- Sc₄SnTe₃ in #221, on the lattice of Sc4GeTe3: GAM Poisson's ratio ν_H in the Hill approximation 0.323, longitudinal acoustic velocity (polycrystalline average) 4.201 km/s, v_t (polycrystal) 2.150 km/s, Debye temperature from elastic wave velocities 245.2 K
- Cu₇W in #225: PBEsol Poisson's ratio ν_H in the Hill approximation 0.351, longitudinal acoustic velocity (polycrystalline average) 4.901 km/s, v_t (polycrystal) 2.349 km/s, Debye temperature from elastic wave velocities 342.3 K
- BaInO3 in Pm-3m: LDA Poisson's ratio ν_H in the Hill approximation 0.302, longitudinal acoustic velocity (polycrystalline average) 5.417 km/s, v_t (polycrystal) 2.886 km/s, Debye temperature from elastic wave velocities 394.9 K
- spinel Cr₂MgO₄: r2SCAN (remark: not the ground state) Poisson's ratio ν_H in the Hill approximation 0.314, longitudinal acoustic velocity (polycrystalline average) 8.366 km/s, v_t (polycrystal) 4.354 km/s, Debye temperature from elastic wave velocities 663.9 K
- MnPt₂Sc in #123: PBEsol Poisson's ratio ν_H in the Hill approximation 0.299, longitudinal acoustic velocity (polycrystalline average) 4.708 km/s, v_t (polycrystal) 2.522 km/s, Debye temperature from elastic wave velocities 337.4 K
- cubic perovskite LiO₃Ta: B3LYP Poisson's ratio ν_H in the Hill approximation 0.274, longitudinal acoustic velocity (polycrystalline average) 7.479 km/s, v_t (polycrystal) 4.173 km/s, Debye temperature from elastic wave velocities 598.9 K; vs measured: LiO3Ta (R3c): longitudinal speed of sound = 6.19 km/s (acoustic velocity for backward Brillouin scattering), Debye temperature = 504 K (single crystal, from elastic constants, tantalum-rich crystal, from measured elastic constants); LiO3Ta (trigonal, R3c): Poisson's ratio = 0.207 (298 K, Hill average of single-crystal elastic constants), transverse speed of sound = 3.514 km/s (298 K, Hill average of measured adiabatic single-crystal elastic constants)
- Ni₄RhTa in #216: PBEsol Poisson's ratio ν_H in the Hill approximation 0.294, longitudinal acoustic velocity (polycrystalline average) 5.946 km/s, v_t (polycrystal) 3.210 km/s, Debye temperature from elastic wave velocities 468.5 K
- AgCu₇ in #225: LDA+SOC Poisson's ratio ν_H in the Hill approximation 0.345, longitudinal acoustic velocity (polycrystalline average) 5.144 km/s, v_t (polycrystal) 2.500 km/s, Debye temperature from elastic wave velocities 369.5 K
- IrO₂ in #205: PBEsol Poisson's ratio ν_H in the Hill approximation 0.297, longitudinal acoustic velocity (polycrystalline average) 6.414 km/s, v_t (polycrystal) 3.446 km/s, Debye temperature from elastic wave velocities 539.4 K
- IrNbSi in #216: HSE06 Poisson's ratio ν_H in the Hill approximation 0.309, longitudinal acoustic velocity (polycrystalline average) 5.945 km/s, v_t (polycrystal) 3.123 km/s, Debye temperature from elastic wave velocities 403.9 K
- O₆Rb₂RuSc in #225: PBEsol Poisson's ratio ν_H in the Hill approximation 0.253, longitudinal acoustic velocity (polycrystalline average) 6.851 km/s, v_t (polycrystal) 3.942 km/s, Debye temperature from elastic wave velocities 556.0 K
- CuPt₄Ti in #216, on the lattice of TiCo4Cu: r2SCAN Poisson's ratio ν_H in the Hill approximation 0.363, longitudinal acoustic velocity (polycrystalline average) 7.239 km/s, v_t (polycrystal) 3.357 km/s, Debye temperature from elastic wave velocities 491.7 K